Computed values

[HSE12s+SOC] orthorhombic Cr2MnMo3V6 [Cmmm, orthorhombic], -1.2% uniaxial strain along [010]: computed electronic band gap = 0.00 eV
[HSE06+D3(BJ)] rhombohedral C5P4 [R3c, rhombohedral], at 1.5 GPa: computed electronic band gap = 2.90 eV
[CAM-B3LYP] monoclinic Li5O5V [C2/m, monoclinic], on the lattice of Li5NbO5: computed electronic band gap = 5.89 eV
[HSE06] hexagonal BaKSb [P6_3/mmc, hexagonal]: computed electronic band gap = 0.61 eV
[WC] cubic MoNbTa2 [Fm-3m, cubic]: computed electronic band gap = 0.00 eV
[HISS] orthorhombic C3HfZr2 [Immm, orthorhombic]: computed electronic band gap = 0.00 eV
[LDA] orthorhombic Cd3Ir2Pd [Cmmm, orthorhombic]: computed electronic band gap = 0.00 eV
[v2-sregTM] hexagonal Ga2PtRhTi2 [P-6m2, hexagonal], +2.4% biaxial strain in the (0001) plane, other dimensions held: computed electronic band gap = 0.00 eV